PET-MAD-S 1.6+D3(BJ) (machine-learned potential) gives a sheet of Sn2PtSSe5 (+4.5% biaxial strain in its plane) an E(ε) − E(0) of 44.77 meV/atom and a mean in-plane 2D stress (positive = tensile) of 3.584 N/m.

GGA-PBEsol predicts that PbCdSeTe [R3m, No. 160] has a V/N of 35.2 Å³/atom.